{"formula": "monoclinic HfO2", "sg": "P21/c", "case": "Al on Hf's site next to interstitial Cu, charge -1, spin 1/2, about C1 symmetry, nucleus: O with 4 Hf at 2.13 to 2.28 Å, 3.04 Å from the atom with the most spin", "xc": "HSE06", "remark": "this charge is never the stable one", "isotropic ¹⁷O hyperfine coupling a [MHz]": -13.2, "axial ¹⁷O hyperfine coupling b (A∥ = a + 2b) [MHz]": -7.03, "quadrupole coupling eQVzz/h of ¹⁷O [MHz]": -0.38, "field-gradient asymmetry η": 0.60, "net spin on the atom (in its Voronoi cell) [electrons]": 0.068, "net s spin on the atom (in its PAW sphere) [electrons]": 0.002}
{"formula": "monoclinic ZrO2", "sg": "P21/c", "case": "Nb on Zr's site next to Si on Zr's site, charge -1, spin 1, about C1 symmetry, nucleus: O with 1 Si at 1.69 Å, 1 Zr at 2.16 Å and 1 Nb at 2.26 Å, 2.26 Å from the atom with the most spin", "xc": "HSE06", "isotropic ¹⁷O hyperfine coupling a [MHz]": 1.95, "axial ¹⁷O hyperfine coupling b (A∥ = a + 2b) [MHz]": -1.80, "quadrupole coupling eQVzz/h of ¹⁷O [MHz]": -4.00, "field-gradient asymmetry η": 0.89, "net spin on the atom (in its Voronoi cell) [electrons]": 0.059, "net s spin on the atom (in its PAW sphere) [electrons]": -0.001}
{"formula": "HfZrO4", "sg": "Pc", "case": "Al on Zr's site next to a vacancy of O, polar orthorhombic phase, Hf and Zr in alternate (001) planes, charge 0, spin 1/2, on the O site with 2 Hf and 2 Zr at a mean 2.19 Å, about C1 symmetry, nucleus: O with 2 Hf at 2.06 to 2.07 Å and 1 Zr at 2.17 Å, 5.12 Å from the atom with the most spin", "xc": "HSE06", "isotropic ¹⁷O hyperfine coupling a [MHz]": -8.05, "axial ¹⁷O hyperfine coupling b (A∥ = a + 2b) [MHz]": -1.77, "quadrupole coupling eQVzz/h of ¹⁷O [MHz]": 1.96, "field-gradient asymmetry η": 0.20, "net spin on the atom (in its Voronoi cell) [electrons]": 0.011, "net s spin on the atom (in its PAW sphere) [electrons]": 0.001}
{"formula": "cubic MgO", "sg": "Fm-3m", "case": "N_O–N_O complex, charge +2, spin 1, about D2h symmetry, nucleus: O with 6 Mg at 2.09 to 2.17 Å, 2.72 Å from the atom with the most spin, mean of 4 alike", "xc": "HSE06", "isotropic ¹⁷O hyperfine coupling a [MHz]": 1.65, "axial ¹⁷O hyperfine coupling b (A∥ = a + 2b) [MHz]": -1.41, "quadrupole coupling eQVzz/h of ¹⁷O [MHz]": 1.20, "field-gradient asymmetry η": 0.79, "net spin on the atom (in its Voronoi cell) [electrons]": 0.015, "net p spin on the atom (in its PAW sphere) [electrons]": 0.011}
{"formula": "β-Ga2O3", "sg": "C2/m", "case": "Os on Ga's site, charge +2, spin 3/2, on the Ga site with 6 O at a mean 2.00 Å, about Cs symmetry, nucleus: O with 2 Ga at 1.89 Å and 1 Os at 1.94 Å, 1.94 Å from the atom with the most spin", "xc": "r2SCAN on HSE06 geometries", "remark": "in a test radical the isotropic part was over 25% off the all-electron value", "isotropic ¹⁷O hyperfine coupling a [MHz]": -7.75, "axial ¹⁷O hyperfine coupling b (A∥ = a + 2b) [MHz]": -5.21}
{"formula": "alpha-Al2O3", "sg": "R-3c", "case": "V_Al–Hf_Al complex, charge +2, spin 2, about C1 symmetry, nucleus: O with 4 Al at 1.87 to 1.98 Å, 4.84 Å from the atom with the most spin", "xc": "HSE06", "remark": "the ground state is unsure", "isotropic ¹⁷O hyperfine coupling a [MHz]": -7.43, "axial ¹⁷O hyperfine coupling b (A∥ = a + 2b) [MHz]": -5.87, "quadrupole coupling eQVzz/h of ¹⁷O [MHz]": 3.11, "field-gradient asymmetry η": 0.71, "net spin on the atom (in its Voronoi cell) [electrons]": 0.133, "net s spin on the atom (in its PAW sphere) [electrons]": 0.005}
{"formula": "alpha-quartz GeO2", "case": "F_O–Al_Ge complex, charge -1, spin 1/2, about C1 symmetry, nucleus: O with 2 Ge at 1.72 to 1.79 Å, 1.79 Å from the atom with the most spin", "xc": "DD-PBE0 on HSE06 geometries", "remark": "this charge is never the stable one", "isotropic ¹⁷O hyperfine coupling a [MHz]": -95.7, "axial ¹⁷O hyperfine coupling b (A∥ = a + 2b) [MHz]": -10.2, "quadrupole coupling eQVzz/h of ¹⁷O [MHz]": -7.93, "net spin on the atom (in its Voronoi cell) [electrons]": 0.066}
{"formula": "wurtzite ZnO", "case": "V_Zn–Ag_Zn complex, charge +1, spin 1, about C1 symmetry, nucleus: O with 3 Zn at 1.97 to 1.99 Å and 1 Ag at 2.25 Å, 6.25 Å from the atom with the most spin", "xc": "r2SCAN on HSE06 geometries", "remark": "the ground state is unsure; in a test radical the isotropic part was over 25% off the all-electron value", "isotropic ¹⁷O hyperfine coupling a [MHz]": -1.67, "axial ¹⁷O hyperfine coupling b (A∥ = a + 2b) [MHz]": -1.20}
{"formula": "cassiterite (SnO2)", "case": "V_O–Ga_Sn complex, charge +2, spin 1/2, about Cs symmetry, nucleus: O with 1 Ga at 1.96 Å and 2 Sn at 2.11 Å, 2.74 Å from the atom with the most spin, mean of 2 alike", "xc": "HSE06", "isotropic ¹⁷O hyperfine coupling a [MHz]": -4.62, "axial ¹⁷O hyperfine coupling b (A∥ = a + 2b) [MHz]": -5.59, "quadrupole coupling eQVzz/h of ¹⁷O [MHz]": 6.52, "field-gradient asymmetry η": 0.31, "net spin on the atom (in its Voronoi cell) [electrons]": 0.029, "net s spin on the atom (in its PAW sphere) [electrons]": 0.001}
{"formula": "bixbyite In2O3", "case": "Te_O, charge +1, spin 1/2, about C1 symmetry, nucleus: O with 4 In at 2.14 to 2.28 Å, 3.36 Å from the atom with the most spin", "xc": "DD-PBE0 on HSE06 geometries", "remark": "this charge is never the stable one", "isotropic ¹⁷O hyperfine coupling a [MHz]": -46.3, "axial ¹⁷O hyperfine coupling b (A∥ = a + 2b) [MHz]": -8.77, "quadrupole coupling eQVzz/h of ¹⁷O [MHz]": -2.14, "net spin on the atom (in its Voronoi cell) [electrons]": 0.061}
{"formula": "tetragonal SrTiO3", "sg": "I4/mcm", "case": "Os_Ti, charge +1, spin 3/2, about C1 symmetry, nucleus: O with 2 Ti at 1.87 to 2.04 Å and 2 Sr at 2.69 to 2.70 Å, 4.3 Å from the atom with the most spin", "xc": "PBEsol on HSE06 geometries", "remark": "some of the distortion may be the host's own", "isotropic ¹⁷O hyperfine coupling a [MHz]": -0.26, "axial ¹⁷O hyperfine coupling b (A∥ = a + 2b) [MHz]": -0.66, "quadrupole coupling eQVzz/h of ¹⁷O [MHz]": -0.44, "net spin on the atom (in its Voronoi cell) [electrons]": 0.011}
{"formula": "alpha-quartz SiO2", "sg": "P3_221", "case": "Zr_Si–S_O complex, charge -1, spin 1/2, about C1 symmetry, nucleus: O with 2 Si at 1.61 to 1.62 Å, 3.49 Å from the atom with the most spin", "xc": "HSE06", "isotropic ¹⁷O hyperfine coupling a [MHz]": -11.5, "axial ¹⁷O hyperfine coupling b (A∥ = a + 2b) [MHz]": -0.83, "quadrupole coupling eQVzz/h of ¹⁷O [MHz]": -5.50, "field-gradient asymmetry η": 0.22, "net spin on the atom (in its Voronoi cell) [electrons]": 0.025, "net s spin on the atom (in its PAW sphere) [electrons]": 0.001}